According to harmonic transition-state theory on optB88-vdW//rev-vdW-DF2, *CH2OH → *HCHO + *H over Co(0001) (remark: the same calculation in rev-vdW-DF2 missed its lab check on barriers) has a log10 of the forward rate constant in s⁻¹ at 200 °C of 7.5, a log10 of the forward rate constant in s⁻¹ at 300 °C of 8.4, a log10 of the forward rate constant in s⁻¹ at 400 °C of 9.1 and a common logarithm of the rate constant of the back reaction in s⁻¹ per site, at 300 °C and unit coverages of 3.7.
According to CCSD(T) with measured sublimation enthalpies, the reaction Ru(CH2CHCH2)2(cod)(g) + 5/3 chd(g) → Ru(s) + 5/3 cyclo[CH2CH2CH2CH2CHCH](g) + 14/3 CH2CCH2(g) (chd: 1,3-cyclohexadiene, cod: 1,5-cyclooctadiene) has a 298 K reaction enthalpy of 5.12 eV.
At the r2SCAN + harmonic transition-state theory level, a Si dangling bond (backed by three Si, a centre of the Pb family) near the interface of interface between SiO2 and Si(001) in model 3 (0.9 Å into the Si from interface 1, total charge 0, reaction: Si• + H2 → Si-H + H) (remark: one path at one site in one model; the released atom ends up bonded, not free; only H's modes are counted; no tunnelling; the same calculation in HSE06 missed its lab check) shows a forward kinetic isotope effect, k_H/k_D, at 125 °C of 4.9, a forward kinetic isotope effect, k_H/k_D, at 400 °C of 2.9, a factor by which the reverse reaction is faster with hydrogen than with deuterium at 125 °C of 3.3 and a factor by which the reverse reaction is faster with hydrogen than with deuterium at 400 °C of 2.0.
According to rev-vdW-DF2, an adatom of Al on free-standing monolayer h-BN has a thermodynamically stable charge state with the Fermi level at mid-gap of 0.00 e.
According to harmonic transition-state theory on RPBE//rev-vdW-DF2, the decomposition of chemisorbed or physisorbed AlFI2 to surface-bound AlI2 and F on Al/Ni-terminated NiAl(110) has a common logarithm of the rate constant of the back reaction in s⁻¹ per site, at 300 °C and unit coverages of 11.5 and a log10 of the reactive sticking coefficient at 300 °C of -1.5.
According to PBE0-D3(BJ)//ωB97X-D3(BJ), dissociative ionization of gaseous ZnCl2(NH3) into ZnCl(NH3) + Cl⁺ + 2 e⁻ by electron impact (remark: not checked against measurements) has a thermochemical onset at 0 K of 17.56 eV.
At the RPBE level, fluorine interstitial at the coincident-site interface joining NiAl(110) to the Ta-terminated WC-type TaN(0001) face (areal solute density 1/1.51 nm⁻², commensurate 13:20 surface cells, θ = 16.1°, ε(TaN) = 1.5%, -0.6%) (remark: not checked against measurements; an idealized interface, with no sites tried inside the TaN) shows an E_seg at the most stable site, relative to a bulk NiAl interstitial site (negative = bound) of -1.39 eV.
At the r2SCAN+rVV10 on rev-vdW-DF2 geometries level, an ordered monolayer of the alkyne C8H6 (R-C≡CH → RCC* + ½ H2, R = phenyl) on clean Mo(110) single-crystal surface (2-molecule cell, 4.09 molecules/nm²) (remark: this kind of calculation missed its lab check; such changes were mostly too negative) shows a work function change upon coating of -0.80 eV.
At the r2SCAN+rVV10 level, the reaction CoCp2 → Co(C5H5)* + C5H5* (CoCp2 = bis(cyclopentadienyl)cobalt) at a full inhibitor layer of acetylacetone (enol) (bound by Hacac → C5H7O2* + ½ H2; 2.7 per nm²), less one molecule per cell, on clean (111) facet of Cu (1.48 nm² of surface per supercell) (remark: an unconfirmed saddle; the inhibitors move aside, over an unknown barrier) shows a shortest of 5 reacting Co–C distances in the TS geometry of 2.07 Å, a longest of 5 reacting Co–C distances in the TS geometry of 2.58 Å, a d_TS(Co–Cu), reacting atoms of 3.05 Å and a d_TS(C–Cu), reacting atoms of 2.14 Å.
According to harmonic transition-state theory on r2SCAN+rVV10//rev-vdW-DF2, the decomposition of chemisorbed or physisorbed Ti(NH2)Cl4 to surface-bound Ti(NH2)Cl3 and Cl on N/Ti-terminated TiN(100) (remark: the same calculation in rev-vdW-DF2 missed its lab check on barriers) has a log10 of the forward rate constant in s⁻¹ at 200 °C of 4.8, a log10 of the forward rate constant in s⁻¹ at 300 °C of 6.2, a log10 of the forward rate constant in s⁻¹ at 400 °C of 7.2 and a common logarithm of the rate constant of the back reaction in s⁻¹ per site, at 300 °C and unit coverages of -0.9.
At the DFT (PBEsol) level, randomly placed interstitial O atoms in Ti [P63/mmc] (6.2 per 100 lattice sites) shows a g(E_F), electronic density of states per atom at the Fermi level of 0.88 states/(eV atom).
According to LAK on r2SCAN geometries, an O atom (neighbours Zn at 1.90 Å (which has 4 O), Zn at 1.96 Å (4 O), In at 2.10 Å (5 O), Zn at 2.13 Å (4 O); 2.4 Å from the defect) at interstitial H (charge 0; as H on metal; nearest metals Zn at 1.7 Å, In at 2.2 Å, Zn at 2.4 Å, Zn at 2.6 Å and Zn at 3.2 Å) in amorphous phase of In-Ga-Zn-O with 1:1:2 cation stoichiometry (remark: a learned potential made the glass; the structure isn't a minimum in HSE06; this form is never the stable one in HSE06) has a one-third of the trace of the ¹⁷O hyperfine tensor of -52.1 MHz, a ¹⁷O hyperfine tensor eigenvalue closest to zero of -32.3 MHz, an intermediate-magnitude principal value of the ¹⁷O hyperfine tensor of -32.7 MHz and a ¹⁷O hyperfine coupling A_zz (largest-magnitude principal value) of -91.3 MHz.
According to r2SCAN+rVV10//rev-vdW-DF2, the reaction Al(Me-amd)I* → Al(Me-amd)* + I* on Al/Ir-terminated IrAl(110) (Me-amd: N,N'-dimethylacetamidinate) (remark: this method puts whole depositions too far uphill) has a reaction energy relative to isolated adsorbed species, without coadsorbate interactions of -0.39 eV.
At the r2SCAN molecular dynamics level, a recoiling Si atom in Si [Fd-3m] (bonded to 4 Si, 144-atom cell at 0 K, kicked along [-1 -0.52 -0.09], 43° from pointing at a bonded neighbour, on a line that passes 1.2 Å from the Si atom 3.7 Å ahead, one trajectory after a recoil of 35.7 eV) shows a ΔE_pot at 36.32 fs (relative to the pristine crystal) of 13.80 eV and a ΔE_pot at 54.57 fs (relative to the pristine crystal) of 20.50 eV.
At the transition-state theory on HSE06-D3(BJ)//r2SCAN+rVV10 level, the reaction SiHCl3(g) → SiHCl2* + Cl* (dissociative adsorption) at the two atoms of one dimer (bare Si and bare Si) on otherwise H-covered Si0.5Ge0.5(001)-2×1, strained to the lattice of Si (−2.0%) (2.36 nm² cell) (remark: r2SCAN+rVV10 missed its lab check on barriers; one random arrangement of the alloy) shows a base-10 logarithm of the rate constant (s⁻¹) at 800 °C, with the adsorbed state as the initial state of 10.7 and a base-10 logarithm of the rate constant (s⁻¹) at 1000 °C, with the adsorbed state as the initial state of 10.9.
According to transition-state theory on optB88-vdW//r2SCAN+rVV10, bis(cyclopentadienyl)dimethylhafnium adsorbed on a full inhibitor layer of bis(dimethylamino)dimethylsilane (bound by SiMe2(NMe2)2 + H* → SiC4H12N* + C2H7N; 1.7 per nm²) on amorphous HfO2 surface bearing 6.7 OH groups per nm² (1.19 nm² of surface per supercell) (remark: not checked against measurements; one patch of a glass that a learned potential made; with estimated vibrations) has an activation energy for molecular desorption from the Arrhenius equation at 250 °C of 0.71 eV, a log10 k_des (k_des in s⁻¹) for desorption of the intact molecule at 150 °C of 9.4, a log10 k_des (k_des in s⁻¹) for desorption of the intact molecule at 250 °C of 11.0 and a log10 k_des (k_des in s⁻¹) for desorption of the intact molecule at 350 °C of 12.1.
At the HSE06 hybrid DFT level, the Cl_O defect in a-In-Ga-Zn-O with a cation ratio of In:Ga:Zn = 10:1:1 (averaged across sites, E_F at the CBM, relative to half the Cl2 and half the O2 energies) (remark: a learned potential made the glass; not checked against measurements; the sites that gave a value needn't be typical; some sites trap no further electrons; some of its traps are shallow in r2SCAN, and may ionise in a larger cell) shows a formation energy of the defect in the -1 charge state of 2.99 eV.
At the ωB97M-V//PBE0-D3(BJ) level, the gas-phase reaction SiHBr3 → SiBr2 + HBr (remark: this method missed its lab check on main-group barriers) shows a ΔH‡(298 K), single step of 259.6 kJ/mol.
According to ωB97M(2)//PBE0-D3(BJ), the gas-phase reaction SeCl → Se + Cl has a BDE at 298 K of 261.6 kJ/mol.
At the RPBE level, the Ta adatom on Al/Ta-terminated D022 Al3Ta(112) (ideal cut) (remark: not checked against measurements; its lowest form is Ta on Al's site plus Al adatom; uses lower magnetic states in which it wasn't relaxed) shows an E_f,eff (300 °C, stoichiometric bulk reference) of 1.52 eV.
At the DD-PBE0 on HSE06 geometries level, a Si–H defect pair (Si_N–H_i) in beta-silicon nitride [P63/m, No. 176] (charge -1, spin 1/2, on the N site with 3 Si at a mean 1.74 Å, about C1 symmetry, nucleus: N with 3 Si at 1.72 to 1.77 Å, 3.63 Å from the atom with the most spin) (remark: this charge is never the stable one) shows an a_iso(¹⁴N) of 12.7 MHz, a ¹⁴N dipolar HFCC A_dip (A∥ = A_iso + 2A_dip) of 1.36 MHz, a ¹⁴N quadrupole coupling constant e²qQ/h of -2.24 MHz and a net spin within the atom's Voronoi cell of 0.032 electrons.
According to transition-state theory on HSE06-D3(BJ)//r2SCAN+rVV10, the reaction [C4H9S]* + Ru(EtCp)2 → EtCp* + [C4H9S]Ru(EtCp) (Ru(EtCp)2 = bis(ethylcyclopentadienyl)ruthenium) at a full inhibitor layer of butanethiol (bound by BuSH + OH* → C4H9S* + H2O; 5.7 per nm²) on native cobalt oxide, modelled as wurtzite CoO(0001) with 5.7 bridging OH/nm² (lateral cell area 1.40 nm², under 10 Pa of gas) (remark: not checked against measurements; a structure isn't fully relaxed; from a constrained structure, not a true saddle; the final products' energy is unknown; with estimated vibrations) has a log10 of the net turnover frequency in s⁻¹ at 150 °C, neglecting competing reactions of -115.2, a log10 of the net turnover frequency in s⁻¹ at 250 °C, neglecting competing reactions of -93.5 and a log10 of the net turnover frequency in s⁻¹ at 350 °C, neglecting competing reactions of -78.6.
At the HSE06 ΔSCF on r2SCAN+rVV10 geometries level, a Hf atom (in Cl3HHfInO2; bonded to O and 3 Cl, and to O of the surface) of the adsorbed product of the step In-O-H* + HfCl4 → In-O-HfCl3* + HCl (earlier: InMe3 binds at O-H and loses Me as CH4, then H2O replaces the grafted group's Me with OH, releasing CH4 (twice)) on α-cristobalite SiO2(101) surface with 4.9 single silanol groups per nm² (θ = 0.61 nm⁻²) (remark: not checked against measurements; the product may have lower forms; less sure for a transition metal in a compound) shows a hafnium 4f7/2 core-electron binding energy shift (ΔCEBE) from Hf bonded to 4 Cl in gaseous HfCl4 of -1.46 eV.
At the r2SCAN+rVV10 level, the reaction Sc(HCOO)2* + F* → Sc vacancy + ScF(HCOO)2(g) at a top Sc atom (originally bonded to 5 F) on ScF3(100) at its fivefold site (1.62 nm² cell) (remark: not checked against measurements; a state may be metastable; the vacancy's form may be peculiar to r2SCAN+rVV10) shows an energy required for desorption of the etch product of 5.85 eV.